With HSE06, we obtain for CdZnTe2 (I-42d) (elements: Cd and Zn) an energy of the cheapest swap of Cd and Zn of 0.08 eV.